Simulation summary

| formula | space group | case | method | result | experiment |
|---|---|---|---|---|---|
| gamma-Si3N4 | Fd-3m | -1% biaxial strain in the (001) plane | GGA-PBE | lowest optical phonon at the zone centre (negative if imaginary) 303.6 cm⁻¹; mean electronic relative permittivity 5.254; long-wavelength refractive index (mean over directions) 2.292; birefringence (extraordinary less ordinary index) 0.016 | unstrained Si3N4 (amorphous): electronic permittivity = 4.2; unstrained Si3N4 (phase not stated): refractive index = 2.1 (single crystal, 298 K, bulk crystalline) |
| Ag$_{2}$Na$_{3}$ | P4/mmm, #123 | +1.5% shear strain between [100] and [001] | GGA-PBE | density of states within about 0.2 eV of the Fermi level 0.285 states/eV per atom | - |
| CdCl$_{4}$Zn | - | ultrathin sheet | HSE | ionization energy 8.85 eV | - |
| Al$_{2}$InN$_{4}$Sc | P3m1, #156 | +1% biaxial strain in the (10-10) plane | r²SCAN | theoretical band gap 1.98 eV | - |
| HfWO5 | I4mm | - | r²SCAN | volume 19.2 Å³/atom | - |
| CoRhAs | P-62m | at 6 GPa | r²SCAN | net magnetic moment 0.43 μB/atom | - |
| Pt2SeTe3 | C2/m | - | WC | theoretical band gap 0.00 eV | - |
| C$_{2}$PbSi | R3m, #160 | - | PBE0@PBE | theoretical band gap 2.01 eV | - |